Compound & Space group & System & Theory & Remark & Result \\
\hline
the gas-phase abstraction Ga(C2H5)3 + H → Ga(CH3CH)(C2H5)2 + H2 & - & - & r2SCAN-D4//ωB97X-D3(BJ) & - & reaction enthalpy at 298 K -57.5 kJ/mol \\
Pt(111) (clean surface) & - & reaction MoO2Cl2 → MoO2Cl* + Cl* at a full inhibitor layer of (dimethylamino)trimethylsilane (bound by SiMe3(NMe2) → SiC5H14N* + ½ H2; 1.8 per nm²), less one molecule per cell,, 1.67 nm² cell, gas at 10 Pa & transition-state theory on r2SCAN+rVV10 & not checked against measurements; an unconfirmed saddle; the product can fall back, so it assumes a further step that takes 1 s; with estimated vibrations & log10 of the net rate per site in s⁻¹, ignoring competing reactions (250 °C) 4.2; log10 of the net rate per site in s⁻¹, ignoring competing reactions (400 °C) 3.0; log10 of the net rate per site in s⁻¹, ignoring competing reactions (550 °C) 0.1 \\
gaseous ClF4 & - & name: chlorine tetrafluoride & ωB97M-V//ωB97X-D3(BJ) & - & change in the cation's energy on relaxing from the neutral's geometry -1.76 eV; change in the anion's energy on relaxing from the neutral's geometry -1.40 eV \\
(100) 180° DW in polar Pca21-phase Hf$_{0.5}$Zr$_{0.5}$O$_2$ & - & with the tetragonal pattern kept and the polar layers shifted by half a cell, cations ordered in planes that alternate along c, at -3% biaxial strain across the polar axis & PBEsol & not checked against measurements & wall energy 495.7 mJ/m²; barrier for the whole wall to move one step (with oxygen staying in its cation tetrahedron) 10.7 mJ/m²; change in polarization across the wall (with oxygen staying in its cation tetrahedron) 127.9 μC/cm² \\
gas-phase reaction ZnMe(nBu) → ZnHMe + C4H8 & - & C4H8: 1-butene & r2SCAN-D4//PBE0-D3(BJ) & not checked against measurements & activation enthalpy at 298 K (one step) 163.4 kJ/mol \\
a-SiO$_2$ with a surface OH coverage of 4.1 per nm² & - & reaction O-H* + InMe3 → O-InMe2* + CH4 (InMe3 = trimethylindium) at a full inhibitor layer of (dimethylamino)trimethylsilane (bound by SiMe3(NMe2) + H* → SiC3H9* + C2H7N; 2.8 per nm²), less one molecule per cell,, 1.45 nm² cell & r2SCAN+rVV10 & one patch of a glass that a learned potential made; the slab has a lower form & Bader charge of the reacting H atom at the transition state 0.53 e; Bader charge of the reacting In atom at the transition state 1.39 e; Bader charge of the reacting C atom at the transition state -0.46 e \\
a 5-atom Au cluster on bare Si(100), with buckled dimers (p(2×2)) & - & unreacted with the surface & r2SCAN+rVV10 & this method missed its lab check & energy of the heaped or upright form less the flat-lying form 0.73 eV \\
reaction Ni(tmeda)Cl2(g) + 2 SiH4(g) → NiSi(s) + tmeda(g) + SiCl2(g) + 4 H2(g) & - & tmeda: tetramethylethylenediamine & ωB97M(2) with measured sublimation enthalpies and rev-vdW-DF2's formation energy of the solid & the same calculation in ωB97M-V missed its lab check & reaction enthalpy at 298 K 0.22 eV \\
amorphous InGaZnO$_4$ with a low mass density of 5.24 g cm⁻³ & - & O atom (bonded to 2 Ga and 1 Zn at 1.84 to 2.04 Å), defect-free, quenched sample 4 & r2SCAN & such values missed their lab check; a learned potential made the glass & quadrupole coupling C_Q of ¹⁷O 6.11 MHz; field-gradient asymmetry η 0.29 \\
a-HfO$_2$ with a surface OH coverage of 6.7 per nm² & - & reaction HfCl4 → HfCl3* + Cl* at a full inhibitor layer of iodoethane (bound by EtI → C2H5* + I*; 1.7 per nm²), less one molecule per cell,, 1.19 nm² cell & HSE06-D3(BJ)//r2SCAN+rVV10 & not checked against measurements; one patch of a glass that a learned potential made & transition-state energy (relative to the separated reactants) -1.45 eV; activation barrier (from the adsorbed state) 1.27 eV; shift of the transition-state energy by the inhibitor (inhibited less uninhibited surface, each at its best site) 0.92 eV; reaction energy (from the separated reactants to the adsorbed products) -1.57 eV \\
CoSi$_2$(111)-Si surface carrying an atomic F adlayer & - & 1.12 nm² cell & rev-vdW-DF2 & not checked against measurements; the surface itself rearranges; lies above a mixture of thinner and denser layers in rev-vdW-DF2; the thin slab's top layer has slid & mean formation energy per adsorbate (9.0 per nm², against F2(g)) -3.91 eV; mean formation energy per adsorbate (9.9 per nm², against F2(g)) -3.85 eV; mean formation energy per adsorbate (11.7 per nm², against F2(g)) -3.78 eV \\
W–W pair (neutral atoms, isolated) & - & lowest electronic state found, head-on collision, by centre-of-mass energy & scalar-relativistic r2SCAN & not checked against measurements & distance of closest approach (at 300 eV) 0.975 Å; distance of closest approach (at 1000 eV) 0.756 Å; distance of closest approach (at 3000 eV) 0.577 Å \\
gas-phase reaction e + CHFClI → CFClI + H⁺ + 2e & - & - & CCSD(T)//ωB97X-D3(BJ) & - & thermochemical threshold energy at 0 K 17.66 eV \\
Pca2₁ ZrO$_2$ with 6.25% Sc on cation sites, compensated by vacancies on 1.56% of O sites & - & (111) film at 0% biaxial strain, one quasi-random Zr30Sc2O63 cell, uniform polarization reversal with the polar and spacer layers swapping roles & LDA & the same calculation in r2SCAN+rVV10 missed its lab check; real films switch at far lower fields & intrinsic coercive field from the path's steepest slope (forward) 8.4 MV/cm; intrinsic coercive field from the path's steepest slope (backward) 6.9 MV/cm \\
elementary step CCCHCHCC* + * → CCCHCCC* + H* on Mo(321) & - & - & harmonic transition-state theory on r2SCAN+rVV10//rev-vdW-DF2 & the same calculation in rev-vdW-DF2 missed its lab check on barriers & log10 of the forward rate constant in s⁻¹ (200 °C) 3.5; log10 of the forward rate constant in s⁻¹ (300 °C) 5.2; log10 of the forward rate constant in s⁻¹ (400 °C) 6.3; log10 of the backward rate constant in s⁻¹ (300 °C, per site at unit coverages) 4.1 \\
polar orthorhombic (space group No. 29) Hf$_{0.5}$Zr$_{0.5}$O$_2$ with Sn on 6.25% of cation sites and uncompensated V_O on 3.12% of the O sublattice & - & stress-free, one quasi-random Hf15Zr15Sn2O62 cell, uniform polarization reversal with oxygen crossing the cation planes, through Pbcm & PBEsol & the same calculation in r2SCAN+rVV10 missed its lab check; real films switch at far lower fields & intrinsic coercive field from the path's steepest slope (forward) 14.7 MV/cm; intrinsic coercive field from the path's steepest slope (backward) 15.3 MV/cm \\
amorphous In-Zn oxide (In:Zn = 1:5) & - & Zn atom (bonded to 4 O; 3.96 Å from the defect) at an O vacancy holding one H (charge -1; as H on metal; the missing O was bonded to 4 Zn; nearest metals Zn at 1.8 Å, Zn at 1.9 Å, Zn at 2.2 Å, Zn at 2.8 Å and Zn at 3.4 Å) & HSE06 on r2SCAN geometries & such values missed their lab check; a learned potential made the glass; it may ionize in a larger cell; metals trap two of the electrons, and in HSE06 such forms are almost never as stable as charge +1 & quadrupole coupling C_Q of ⁶⁷Zn -23.5 MHz \\
(2,4-dimethylpentadienyl)(ethylcyclopentadienyl)ruthenium adsorbed on bare Co(0001) & - & coverage 0.68 per nm², intact & rev-vdW-DF2 & the same calculation in r2SCAN+rVV10 missed its lab check; partly dissociated, with a bond stretched by over 18%; at best metastable, as a reacted form is lower in r2SCAN+rVV10 & adsorption energy (negative if bound) -1.74 eV \\
Al$_3$Sc & No. 221 & freestanding 0.71 nm thick membrane with (111) surface orientation, made, 3 atomic layers, with 3.5 O atoms/nm² adsorbed in an ordered layer on the top face, 300 K, current along [10-1] & RPBE on rescaled r2SCAN geometries & not checked against measurements & ballistic conductance per width (Fermi level shifted by -0.2 eV) 3.73 G₀/nm; ballistic conductance per width (Fermi level shifted by -0.1 eV) 3.89 G₀/nm; ballistic conductance per width (Fermi level shifted by +0.1 eV) 3.13 G₀/nm; ballistic conductance per width (Fermi level shifted by +0.2 eV) 3.16 G₀/nm \\
gas-phase formation of Nb(SiCl$_3$)F$_4$ and SiCl$_3$F from NbF$_5$ and Si$_2$Cl$_6$ by silylation & - & - & ωB97X-D3(BJ) & - & activation entropy at 298 K and 1 bar (from separated reactants, singlet path) -189.4 J/(mol K); zero-point contribution to the activation enthalpy (from separated reactants, singlet path) 3.4 kJ/mol \\
gaseous RuMeCl & - & name: chloro(methyl)ruthenium & r2SCAN-D4//ωB97X-D3(BJ) & not checked against measurements; a ground state's spin is unsure & vertical ionization energy 8.92 eV; adiabatic ionization energy 7.99 eV; vertical electron affinity 1.86 eV; adiabatic electron affinity 1.93 eV \\
gas-phase reaction Al(CH3O)I2 → AlHI2 + HCHO & - & - & PBE0-D3(BJ) & - & magnitude of the transition state's imaginary frequency 379 cm-1; C-H distance in the transition state (breaking bond) 2.142 Å; Al-O distance in the transition state (breaking bond) 1.941 Å; Al-H distance in the transition state (forming bond) 1.629 Å \\
Pca2₁ Hf$_{0.5}$Zr$_{0.5}$O$_2$ with 6.25% Al on cation sites, compensated by vacancies on 1.56% of O sites & - & (001) film at -1% biaxial strain, one quasi-random Hf15Zr15Al2O63 cell, uniform polarization reversal with oxygen crossing the cation planes, through Pbcm & r2SCAN & the same calculation in r2SCAN+rVV10 missed its lab check; real films switch at far lower fields & intrinsic coercive field from the path's steepest slope (forward) 17.9 MV/cm; intrinsic coercive field from the path's steepest slope (backward) 14.7 MV/cm \\
TiN(001)/a-Al$_2$O$_3$/TiN(001) stack & - & O atom (bonded to 3 Al at 1.80 to 2.02 Å and 1 Ti at 2.10 Å; 2.0 Å into the amorphous Al2O3 from the electrode's outer plane) in a stack & LAK ΔSCF on r2SCAN geometries & atoms' shifts narrowly missed their lab check; one small model of the interface; the stack has a lower, rebuilt form; the oxide's binding energies are probably too high & core-level O 1s binding energy (from the Fermi level, calibrated to one measured line) 531.91 eV \\